Formula	Space group	System	Method	Remark	Result
amorphous-phase InGaZnO4	-	Zn atom (bonded to 4 O; 2.42 Å from the defect) at interstitial H (charge +1; as a hydroxyl; nearest metals Zn at 2.4 Å, Zn at 2.5 Å, Zn at 2.6 Å, In at 2.7 Å and Zn at 2.9 Å)	HSE06 on r²SCAN geometries	such values missed their lab check; a learned potential made the glass; includes a lasting rearrangement of the glass	C_Q (e²qQ/h) of ⁶⁷Zn -19.2 MHz
AlH(CH3) on the CH3-modified CuAl2(001) slab (θ phase, aluminum termination, initial CH3 surface density 6.8 per nm²)	-	1.46 nm² cell	rev-vdW-DF2	this method missed its lab check on clean surfaces; the surface itself rearranges; the layer rearranges into a higher form than its reference, and a lower one may exist	E_form (ref. Al(s), CH4(g)) 0.46 eV; ΔΔE_ads vs. clean surface (positive = weaker binding) 0.46 eV
clean GaN(0001) surface with gallium adatoms in a (2×2) arrangement	-	reaction SiH4(g) → SiH3* + H* (dissociative adsorption; SiH3 goes to the Ga adatom and H to the Ga rest atom) at an adatom and the nearest rest atom (bare Ga and bare Ga), 1.05 nm² cell	r²SCAN+rVV10	this method missed its lab check on barriers; other bonds change too; the product isn't quite the equation's	reverse barrier 1.13 eV
reaction Zr(CH3NCH2)(N(CH3)2)* → Zr(N(CH3)2)* + CH3NCH2* on Si-terminated ZrSi2(021) (axes c < a < b)	-	-	r²SCAN+rVV10//rev-vdW-DF2	this method puts whole depositions too far uphill	reaction energy with each species adsorbed separately 0.09 eV
gas-phase reaction SiCl3(CH2CH2CH3) + Si(O)(OSiH3)3 → SiCl3(CH2CHCH3) + Si(OH)(OSiH3)3	-	second reactant: a molecular model of a non-bridging oxygen, which is an Si-O radical; surface modeled: silica	r²SCAN-D4//ωB97X-D3(BJ)	not checked against measurements	reaction enthalpy ΔH_r (298 K) -110.5 kJ/mol
Al7 In1 N8	Cm, #8	Pb atom occupying an In lattice site, an ordered alloy	DD-RSH-CAM	-	shortest Pb–N bond length, q = +1 2.08 angstrom; Pb dopant offset from the lattice site at q = +1 0.01 angstrom; shortest Pb–N bond length, q = 0 2.17 angstrom; Pb dopant offset from the lattice site at q = 0 0.07 angstrom; shortest Pb–N bond length, q = -1 2.22 angstrom; Pb dopant offset from the lattice site at q = -1 0.14 angstrom
gas-phase reaction TiI2 → TiI + I	-	-	PBE0-D3(BJ)	-	enthalpy of bond dissociation at 298 K 339.3 kJ/mol; reaction entropy ΔS_r (298 K, 1 bar) 119 J/(mol K)
gas-phase reaction ReEt(CO)5 → Re(CO)5 + Et	-	-	a collision-limit estimate on r²SCAN-D4//PBE0-D3(BJ)	not checked against measurements	common logarithm of an upper bound on the high-pressure-limit rate constant in s⁻¹ at 200 °C -1.4; common logarithm of an upper bound on the high-pressure-limit rate constant in s⁻¹ at 300 °C 2.2; common logarithm of an upper bound on the high-pressure-limit rate constant in s⁻¹ at 400 °C 4.8